Computed values

Calculations on a single Ir adatom at an In-substituted B-type step of Ir(111), with every second edge atom replaced by In with transition-state theory on r2SCAN+rVV10 (remark: this method missed its lab check on barriers; the adatom is metastable, as it's lower once it enters or rearranges the surface; the added element's arrangement is assumed) yield a hopping rate per path along the step edge, at its foot, at 25 °C of 0.011 s⁻¹, a hopping rate per path along the step edge, at its foot, at 100 °C of 8.4 s⁻¹, a hopping rate per path along the step edge, at its foot, at 250 °C of 16000 s⁻¹ and a hopping rate per path along the step edge, at its foot, at 400 °C of 1e+06 s⁻¹.